Compound & Space group & Case & Functional & H–host binding energy for a single guest atom [eV] & Relaxation volume of one H interstitial [Å3] & net cell magnetic moment change ΔM for one added H atom [μ_B] \\
\hline
triclinic Fe11O12 & P-1 & H_i center & r2SCAN+U & 0.12 & 5.5 & 1 \\